At the PBE level, GaHg (P213, no. 198) shows a unit cell dimension a of 5.709 Å, a crystal density of 9.651 g/cc, an average distance from each atom to its closest neighbor of 2.975 Å, a shortest Ga–X distance (X in the first shell) of 2.975 Å and a longest Ga–X distance (X = first-shell neighbor) of 3.531 Å.
At the PBEsol level, Li4ScNbN4 (P2/m, no. 10) (-1% [100] uniaxial strain) shows a unit cell dimension a of 5.333 Å, a b of 3.173 Å, a c lattice constant of 5.503 Å, a crystal density of 3.953 g/cc, an average distance from each atom to its closest neighbor of 2.027 Å and a shortest N–X distance (X in the first shell) of 1.967 Å.